Simulation summary

[TASK] Pt on Si's site with added H near the interface of Si3N4 on Si(001), 3.9 Å into the Si from interface 1 (remark: one site in one model; shallow levels aren't counted): energetically favored charge state with E_F at the VBM of silicon = 1 e, equilibrium charge state at E_F = E_C in Si = -1 e
[TASK] H_i near the interfaces of HfO₂ with a SiO₂ interlayer on Si(001), 0.5 Å into amorphous SiO₂ from interface 4 (lower Si(001)/SiO₂ interface), bonded to 1 O at charge +1 and to 1 Si at charge -1 (remark: one site in one model; shallow levels aren't counted; its depth differs with its charge): energetically favored charge state with E_F at the VBM of silicon = 1 e, equilibrium charge state at E_F = E_C in Si = -1 e